Computed values

Formula, Space group, Case, Method, Remark, Result
single Zn atom on freestanding 1H-MoSe₂ monolayer with one Se vacancy in the top Se layer, -, -, r²SCAN+rVV10, not checked against measurements, "E_a for penetration of the sheet from above, from the landing site 3.86 eV; energy barrier for penetration through the sheet from below, measured from the landing site 2.72 eV"
InGaZnO₄ in a low-density amorphous state at 5.24 g/cm³, -, "In atom (bonded to 5 O; 3.71 Å from the defect) at an O vacancy holding one H (charge +1; as H on metal; the missing O was bonded to 1 Ga and 2 Zn; nearest metals Ga at 1.9 Å, Zn at 2.1 Å, Zn at 2.2 Å, Zn at 3.0 Å and Ga at 3.0 Å)", LAK on r²SCAN geometries, "such values missed their lab check, which had only other elements; a learned potential made the glass; includes a lasting rearrangement of the glass", ¹¹⁵In C_Q 137 MHz
"MgO(111) after surface hydroxylation, with 13.1 OH/nm² in bridging positions", -, "C atom (in C2F3O2; bonded to 3 F and C) of the adsorbed product of the step OH* + CF3COOH → O2CCF3* + H2O, adsorption density 1.09 nm⁻²", r²SCAN on r²SCAN+rVV10 geometries, "the product may have lower forms; less sure, as electrons probably drifted into a level that the hole pulls down", Bader charge of C with the core hole (hole charge included) 0.93 e; increase in the adsorbate's Bader electron population with the core hole (an overestimate of the charge transfer) 0.12
sphalerite ZnSe, -, "(Hᵢ + V(Se)) complex, charge +1, C2v symmetry, local vibrational mode: the highest of 3, an asymmetric Zn-H-Zn stretch", RPBE at r²SCAN's lattice, "rough, as the stretch pulls hard on its neighbours", harmonic frequency calculated in the 64-atom host supercell with one k-point 1176 1/cm
diamond cubic Si, -, "point defect Sb(Si), charge state +1, free-carrier scattering neglected, defect concentration 1 × 10²⁰ cm⁻³", r²SCAN + T-matrix and Boltzmann transport, this method missed its lab check on dopants that give free carriers, decrease in the lattice contribution to the thermal conductivity at 300 K 55 %; 300 K thermal resistivity rise due to defects 7.3 m K/kW
gaseous TeH(iPr)⁺, -, "doublet, cation of: hydrido(isopropyl)tellurium", ωB97X-D3(BJ), -, Te partial atomic charge (Hirshfeld) 0.69 e; Hirshfeld partial charge on the terminal hydrogen bound to the central tellurium 0.07 e; q_Hirshfeld(iPr) 0.24 e; integrated spin density on the Te atom (Hirshfeld partitioning) 0.92; integrated spin density on the monoatomic H ligand of the central Te (Hirshfeld partitioning) 0.01; Hirshfeld spin population on the isopropyl ligand 0.07
gas-phase reaction HfCpCl3 + Si(NH2)4 → Hf(NH2)Cl3 + Si(NH2)3(cyclo[CHCHCHCHCH]), -, second reactant: a molecular model of an amino group; surface modeled: silicon nitride, r²SCAN-D4//ωB97X-D3(BJ), "not checked against measurements; another of the model's groups binds in the highest saddle, which may lie too low", enthalpy change at 298 K from the separated reactants to the singlet activated complex of step 1 of 2 79.6 kJ mol⁻¹
CH₂C(O)CHC(CH₂)O* dissociation to CH₂CCHC(CH₂)O* and O* on NiSi(010) with mixed Ni/Si termination (indexed with b < a < c), -, -, harmonic transition-state theory on r²SCAN+rVV10//rev-vdW-DF2, the same calculation in rev-vdW-DF2 missed its lab check on barriers, "log10 of the forward rate constant in s⁻¹ at 200 °C -3.0; log10 of the forward rate constant in s⁻¹ at 300 °C -0.2; log10 of the forward rate constant in s⁻¹ at 400 °C 1.9; common logarithm of the rate constant of the back reaction in s⁻¹ per site, at 300 °C and unit coverages -7.5"
alpha-Al₂O₃, R3̄c, "point defect P(Al), +1 charge state, S = 1/2, symmetry close to C3", DD-PBE0 on HSE06 geometries, this charge is never the stable one, integrated spin density summed over all Al sites 0.02 electrons; integrated spin density summed over all O sites 0.50 electrons; integrated spin density summed over all P sites 0.48 electrons
the gas-phase dissociative ionization e⁻ + GeH2(AsH3) → GeH2⁺ (as loosely held pieces) + AsH3 + 2 e⁻, -, -, CCSD(T)//ωB97X-D3(BJ), not checked against measurements, thermochemical onset at 0 K 9.52 eV
monoclinic ZrO₂, -, "point defect Ge(Zr), ground-state configuration in each charge state", DD-r²SCAN, not checked against measurements, "algebraically smallest eigenvalue of P_ij, the elastic dipole tensor, in the 0 charge state (positive if the crystal expands) -16.7 eV; middle principal value of the elastic dipole tensor P_ij at q = 0 (positive = expands the crystal) -5.1 eV; highest principal component of the elastic dipole tensor, P_max (charge state 0, positive for expansion of the host) 1.6 eV"
two-atom system of uncharged F and Ne in free space, -, lowest unrestricted SCF solution located, scalar-relativistic r²SCAN, -, 2M_S at R = 1.3 Å 1; 2M_S at R = 1.4 Å 1; 2M_S at R = 1.5 Å 1; 2M_S at R = 1.6 Å 1; 2M_S at R = 1.8 Å 1; 2M_S at R = 2 Å 1
reaction TaO(OH)(g) + e⁻ → TaO⁺(g) + OH(g) + 2e⁻, -, -, B2GP-PLYP-D3(BJ)//ωB97X-D3(BJ), not checked against measurements, thermochemical onset at 0 K 12.84 eV
amorphous oxide with a metal composition of In:Ga:Zn = 2:1:2, -, "O atom (neighbours Zn at 2.03 Å (which has 4 O), In at 2.09 Å (5 O), In at 2.12 Å (5 O), In at 2.34 Å (6 O); 2.43 Å from the defect) at an O vacancy (charge +2; the missing O was bonded to 2 In and 2 Zn; nearest metals In at 2.4 Å, Zn at 2.7 Å, In at 2.8 Å, Zn at 3.2 Å and In at 3.6 Å)", LAK on r²SCAN geometries, such values missed their lab check; a learned potential made the glass; includes a lasting rearrangement of the glass, electric quadrupole coupling constant C_Q of the O-17 nucleus 2.31 MHz; EFG tensor asymmetry 0.76
α-quartz SiO₂, P3₂21, "vanadium-for-Si substitution, total magnetic moment 0 μB for q = +1 and 1 μB for q = 0", DFT-HSE06, "such barriers missed their lab check, and real ones can be far lower", "ΔE_b for hole capture, q = 0 (classical, from potential energy curves along the configuration coordinate) 0.63 eV; hole capture barrier from Marcus theory (initial charge state 0) 0.54 eV"
Al₀.₂₅Ga₀.₇₅N(0001) with H background coverage around the reaction site, -, "reaction NH3(g) + CH3* → NH2* + CH4(g) (exchange with a surface group; the molecule's H atom bonds to the surface group's C atom, and the rest of the molecule stays on the surface) at a surface Ga atom, θ_H = 0.75 ML, neighbouring Ga site occupied by H, cell area 1.04 nm²", transition-state theory on HSE06-D3(BJ)//r²SCAN+rVV10, not checked against measurements; one random arrangement of the alloy, "lg(r/s⁻¹) per free surface site, gas → TS, 1 Torr, 700 °C 4.1; lg(r/s⁻¹) per free surface site, gas → TS, 1 Torr, 900 °C 3.8; lg(r/s⁻¹) per free surface site, gas → TS, 1 Torr, 1100 °C 3.6; log10[k(700 °C)/s⁻¹], starting from the adsorbed state 5.3; log10[k(900 °C)/s⁻¹], starting from the adsorbed state 6.6; log10[k(1100 °C)/s⁻¹], starting from the adsorbed state 7.6"
diamond (C), -, "point defect Cd(C), ground-state configuration in each charge state", DFT-r2SCAN, -, (+/0) defect level above the top of the valence band 1.19 eV; pressure coefficient of ε(+1/0) − E_V 2 meV/GPa; pressure coefficient of E_C − ε(+1/0) 3 meV/GPa
Si-terminated NiSi₂(111) slab with As substituted at one Si site 3.0 Å below the surface, -, -, r²SCAN+rVV10 on rescaled rev-vdW-DF2 geometries, the same calculation in rev-vdW-DF2 missed its lab check on pure metals, "formation energy of substitutional As at the Si site relative to AsH₃(g) − 3/2 H₂(g) and Si(s) 0.44 eV; solute segregation energy (zero at the corresponding site 4.6 Å deep, negative where this site is more stable) 0.00 eV"
"bis(N,N'-diisopropylacetamidinato)manganese adsorbed on bare Cu(111)", -, "adsorbed as the whole molecule, 0.67 per square nanometre", vdW-DF2, "the same calculation in r2SCAN+rVV10 missed its lab check; partly dissociated, with a bond stretched by over 18%", adsorption energy (negative if bound) -0.65 eV
acid-hydrolytic rupture of the Si–N linkage of Si(NH₂)₂(OH)-NHSiH₃ (a molecular model of silicon nitride) by H₃O⁺ in aqueous media, -, "extra explicit waters: 3, etchant: 1 M, mechanism: associative", PBE0-D3(BJ)/SMD//B3LYP-D4, this method missed its lab check, "Gibbs free energy of association of the separated reactants into the reactant complex at 25 °C -25.8 kJ mol⁻¹; activation free energy from the separated reactants to the first transition state (Si–O bond formation) at 25 °C 1.4 kJ mol⁻¹; ΔG(INT1, adduct) at 25 °C relative to separated reactants -19.7 kJ mol⁻¹; G_rel of the 2nd TS (3 H transfers, T = 25 °C, zero at isolated reactants) -8.2 kJ mol⁻¹; G_rel of intermediate 2 (adduct, 25 °C, reference: reactants at infinite separation) -66.5 kJ mol⁻¹; free energy of the Si–O bond-forming transition state TS3 relative to the isolated reactants at 25 °C -13.9 kJ mol⁻¹"
gas-phase ion-pair dissociation e⁻ + ZnClI → ZnI⁺ + Cl⁻ + e⁻, -, -, PBE0-D3(BJ)//ωB97X-D3(BJ), not checked against measurements, thermochemical onset at 0 K 9.07 eV
reaction CHFCl₂(g) → CHFCl(g) + Cl(g), -, -, PBE0-D3(BJ)//ωB97X-D3(BJ), not checked against measurements, bond dissociation energy D_0 3.35 eV
bare Ru(0001), -, "C atom (in CO; bonded to O, and to Ru of the surface) of reacted CoCp(CO)2 (split into C6H5CoO (on Ru) and CO (on Ru)), coverage 0.99 per nm²", r²SCAN on r²SCAN+rVV10 geometries, other products may be lower, ground-state Bader charge of C 0.87 e; Bader charge of C with the core hole (hole charge included) 0.21 e; increase in the adsorbate's Bader electron population with the core hole (an overestimate of the charge transfer) 1.12
one Cr atom on free-standing monolayer 1T-HfSe2 with one Se vacancy in the upper face, -, -, r²SCAN+rVV10, not checked against measurements; may not be converged; assumes that the spin changes freely, "E_a for penetration of the sheet from above, from the landing site 1.37 eV; energy barrier for penetration through the sheet from below, measured from the landing site 0.72 eV"